Simulation summary

Task: estimate the GGA-PBE result for L12 PtNi3 (Pm-3m).
Answer: net moment 0.63 μB per atom
When it is measured, the saturation moment per atom is 0.38 μB (Cu3Au type (L1_2), ordered, annealed, ordered; extrapolated to 0 K).